1. NaAgSc<sub>2</sub>Te<sub>4</sub> (P4/mmm, No. 123): PET-OMAD-S (machine-learned potential) G<sub>H</sub> 25.29 GPa, aggregate Young's modulus Y (VRH) 65.81 GPa, elastic modulus C<sub>11</sub> 111.7 GPa, elastic modulus C<sub>12</sub> 16.82 GPa, elastic modulus C<sub>13</sub> 26.55 GPa, elastic modulus C<sub>33</sub> 138.0 GPa
2. Mg6ZnSe7 (R-3m): MACE-MPA-0 (machine-learned potential) G<sub>H</sub> 37.86 GPa, aggregate Young's modulus Y (VRH) 94.53 GPa, elastic modulus C<sub>11</sub> 115.3 GPa, elastic modulus C<sub>12</sub> 38.41 GPa, elastic modulus C<sub>13</sub> 34.26 GPa, elastic modulus C<sub>33</sub> 118.9 GPa
3. trigonal Ge3SSeTe (P3m1, no. 156): SevenNet-l3i5 (machine-learned potential) (remark: doubtful: it relaxed to a cell whose proportions differ from the given one's by over 8%) G<sub>H</sub> 6.22 GPa, aggregate Young's modulus Y (VRH) 17.12 GPa, elastic modulus C<sub>11</sub> 70.85 GPa, elastic modulus C<sub>12</sub> 29.72 GPa, elastic modulus C<sub>13</sub> 15.68 GPa, elastic modulus C<sub>33</sub> 15.06 GPa
4. BaAg4La (F-43m): PET-MAD-S 1.6 (machine-learned potential) G<sub>H</sub> 13.97 GPa, aggregate Young's modulus Y (VRH) 38.33 GPa, elastic modulus C<sub>11</sub> 62.69 GPa, elastic modulus C<sub>12</sub> 43.46 GPa, elastic modulus C<sub>44</sub> 17.94 GPa